First-principles data

Task: estimate the PBEsol result for LuAlO3 (R3c).
Answer: atomic volume 10 Å3/atom

Q: What does PBE give for a VTa2(110) slab (I4/mmm) (6.7 Å thick)?
A: The density of states within about 0.2 eV of the Fermi energy is 1.299 states/eV per atom.